Calculated properties

HSE06 hybrid DFT run on amorphous In-Ga-Zn-O (In:Ga:Zn = 1:2:1) (remark: a learned potential made the glass) finished: share of the highest filled state on In = 1 %, share of the highest filled state on Ga = 2 %, share of the highest filled state on Zn = 10 %, share of the highest filled state on O = 87 %
HSE06 hybrid DFT run on amorphous In-Ga-Zn-O (In:Ga:Zn = 2:2:1) (remark: a learned potential made the glass) finished: share of the highest filled state on In = 2 %, share of the highest filled state on Ga = 1 %, share of the highest filled state on Zn = 10 %, share of the highest filled state on O = 86 %
HSE06 hybrid DFT run on amorphous InGaZnO4 (cooled at 270 K/ps) (remark: a learned potential made the glass) finished: share of the highest filled state on In = 2 %, share of the highest filled state on Ga = 1 %, share of the highest filled state on Zn = 13 %, share of the highest filled state on O = 84 %
HSE06 hybrid DFT run on amorphous In-Ga oxide (In:Ga = 2:1) (remark: a learned potential made the glass) finished: share of the highest filled state on In = 4 %, share of the highest filled state on Ga = 1 %, share of the highest filled state on O = 94 %
HSE06 hybrid DFT run on amorphous In-Ga oxide (In:Ga = 3:1) (remark: a learned potential made the glass) finished: share of the highest filled state on In = 5 %, share of the highest filled state on Ga = 1 %, share of the highest filled state on O = 94 %
HSE06 hybrid DFT run on amorphous In-Ga-Zn-O (In:Ga:Zn = 4:2:3) (remark: a learned potential made the glass) finished: share of the highest filled state on In = 2 %, share of the highest filled state on Ga = 1 %, share of the highest filled state on Zn = 9 %, share of the highest filled state on O = 88 %
HSE06 hybrid DFT run on amorphous In-Ga-O (In:Ga = 1:1) (remark: a learned potential made the glass) finished: share of the highest filled state on In = 3 %, share of the highest filled state on Ga = 2 %, share of the highest filled state on O = 95 %
HSE06 hybrid DFT run on amorphous In-Hf-Zn-O (In:Hf:Zn = 3:1:2) (remark: a learned potential made the glass; not checked against measurements) finished: share of the highest filled state on In = 3 %, share of the highest filled state on Hf = 1 %, share of the highest filled state on Zn = 7 %, share of the highest filled state on O = 89 %